Calculated properties

* D023 ZrAl3 (I4/mmm), (101) surface, ending in half a plane of Al over Al, Al, Al and Zr: r2SCAN work function 4.01 eV [measured: ZrAl3 (phase not stated): work function = 3.31 eV (1400 K, approximate)]
* Y4Pd3Ge (Pmm2, #25), (0 1 0) face, Y2PdGe-terminated, with Y2Pd2 beneath: r2SCAN work function 3.41 eV
* BaPd2SnBi (P21/m), (001) surface, ending in half a plane of Ba over Sn: r2SCAN+rVV10 work function 2.07 eV
* TiCoB3 (Cmcm), (110) surface, ending in Ti over Co: r2SCAN work function 3.94 eV
* BaV8O16 (P-1, #2), (0 1 1) face, terminated by 2 O, with 2 V beneath: r2SCAN work function 5.73 eV
* Mn2RuSn (I-4m2, #119), (1 0 1) face, Mn-terminated, with Sn beneath: r2SCAN work function 3.42 eV
* La2RhSi3 (P6/mmm, #191), (0001) face, RhSi3-terminated, with 2 La beneath: r2SCAN work function 5.15 eV
* PuOsB4 (Cmmm, #65), (1 1 0) face, terminated by 2 B, with Pu beneath: r2SCAN work function 3.99 eV
* Sc2MgPd4Al (P4/mmm), (001) surface, ending in ScMg over 2 Pd: r2SCAN work function 3.51 eV
* SrSbAs (P2_1/m, #11), (1 0 0) face, Sr-terminated, with Sb beneath: r2SCAN+rVV10 work function 2.66 eV
* Sc3As2S (P-3m1, #164), (0001) face, terminated by a half-occupied layer of S, with Sc beneath: r2SCAN work function 4.25 eV
* HfZrCuSi4 (Cmcm), (001) surface, ending in HfZrCuSi4 over HfZrCuSi4: r2SCAN work function 4.38 eV
* In5Bi (R32, #155), (0001) face, terminated by 3 In, with In beneath: r2SCAN work function 3.84 eV
* Sr2Rh3Ir (R-3m, #166), (01-12) face, Sr-terminated, with RhIr beneath: r2SCAN work function 2.45 eV
* tantalum diantimonide (TaSb2) (C2/m, #12), (0 0 1) face, Sb-terminated, with Ta beneath: r2SCAN work function 4.95 eV
* BaAgAuBi2 (P2_1/m, #11), (1 0 0) face, Au-terminated, with Ba beneath: r2SCAN+rVV10 work function 3.85 eV
* YMn4Al8 (I4/mmm), (110) surface, ending in YMn2 over 2 Al: r2SCAN work function 3.71 eV
* Pd3In7 (Im-3m), (110) surface, ending in Pd over In: r2SCAN work function 4.26 eV
* HoHg3 (P63/mmc), (0001) surface, ending in HoHg3 over HoHg3: r2SCAN work function 3.90 eV
* YCo3P2 (Pmmn), (010) surface, ending in Co over P: r2SCAN work function 3.79 eV
* Y4RhAl (F-43m), (110) surface, ending in Y6Rh2Al2 over Al: r2SCAN work function 3.14 eV
* strontium diazenide (SrN2) (I4/mmm, #139), (1 0 1) face, Sr-terminated, with N beneath: r2SCAN work function 3.34 eV
* ScTi2 (Cmcm, #63), (1 0 0) face, Sc-terminated, with Ti beneath: r2SCAN work function 2.95 eV
* Fe3Ni2Pd (Cmmm), (010) surface, ending in FeNi over FeNi: r2SCAN work function 4.40 eV